Simulation summary

aqueous-phase [Cu(SO3)(H2O)3], square pyramidal, doublet, ligand bound by 2 O; ligand, in any protonation state: sulfite / ωB97M-V/SMD//B3LYP-D4 with no outer waters / q_IAO(Cu) 1.34 e / IAO-derived net charge of bound SO3 -1.55 e / average intrinsic atomic orbital (IAO) charge per coordinated water molecule 0.07 e / maximum hydrogen IAO charge 0.442 e / integrated spin density on Cu 0.71
gas-phase ion-pair formation e⁻ + RhCp(NMe3) → Rh(NMe3)⁺ + Cp⁻ + e⁻ / PBE0-D3(BJ)//ωB97X-D3(BJ) (remark: not checked against measurements; a ground state's spin is unsure) / thermodynamic threshold energy at 0 K 7.29 eV
free pair of neutral selenium and mercury atoms, lowest electronic state found, classical scattering by the repulsive part of the potential, Se striking Hg at rest, by laboratory energy / scalar-relativistic r2SCAN (remark: not checked against measurements) / nuclear stopping cross section at 139 eV 279 eV Å² / nuclear stopping cross section at 418 eV 549 eV Å² / nuclear stopping cross section at 1394 eV 1050 eV Å² / nuclear stopping cross section at 4181 eV 1730 eV Å²
zinc-blende GeSi in F-43m, Fe on Ge's site, ordered model, neutral / r2SCAN + T-matrix and Boltzmann transport (remark: this method missed its lab check; the real, disordered material conducts heat much less well) / phononic thermal conductivity at 300 K with 1 × 10¹⁷ defects per cubic centimeter 128 W/m-K / kL (300 K, defect conc. 1e18 cm⁻³) 127 W/m-K / phonon thermal conductivity at 300 K and a defect density of 1 × 10¹⁹ cm⁻³ 120 W/m-K / lattice thermal conductivity at 300 K for a defect concentration of 1 × 10²⁰ cm⁻³ 84.6 W/m-K / lattice thermal conductivity at 300 K for a defect concentration of 1 × 10²¹ cm⁻³ 33.5 W/m-K
OH-terminated amorphous HfO2 (6.7 OH nm⁻²), surface Hf atom (bonded to 6 O, and to Cl of the adsorbate; 3.2 Å below the adsorbate-free surface's top heavy atom) beside reacted SiCl4 (split into Cl3Si (on O) and Cl (on Hf)), coverage 0.84 per nm² / r2SCAN+rVV10 (remark: one small patch, and a learned potential made the glass; other products may be lower) / minimum Hf–O bond length 2.04 angstrom / maximum Hf–O bond length 2.44 angstrom / surface–adsorbate Hf–Cl bond length 2.59 angstrom
fluorinated monoclinic ZrO2(-111), with 18.0 F per nm², reaction ZrCl* + F* + SiCl4(g) → ZrCl2* + SiFCl3(g) at a top Zr atom (originally bonded to already come out onto the surface, 6.4 Å from its site, and has 6 F), in a rebuilt form of the surface, 1.33 nm² cell / RPBE//r2SCAN+rVV10 (remark: not checked against measurements; the surface has many rebuilt forms, and lower ones may exist; the surface is metastable, as it has a lower form) / reaction energy ΔE for taking up the ligand -0.13 eV
H-transfer step from adsorbed CH3NHCH2 to the W(110) surface, CH3NHCH2* → CH3NHCH* + H* / RPBE//rev-vdW-DF2 (remark: not checked against measurements) / energy of reaction with all species adsorbed separately -0.42 eV
α-cristobalite SiO2(101) with 4.9 single silanols per nm², C atom (in C12H15HfO; bonded to 3 H and C; one of 2 alike) of the adsorbed product of the step O-Hf(MeCp)2(OMe)* + H2O → O-Hf(MeCp)2(OH)* + MeOH (earlier: Hf(MeCp)2Me(OMe) binds at O-H and loses Me as CH4), coverage 0.61 per nm² / r2SCAN+rVV10 (remark: the product may have lower forms) / r(C-H) 1.09 angstrom / bonded C–C distance 1.49 angstrom / vertical offset Δz from the highest non-H atom of the pre-adsorption surface 2.6 angstrom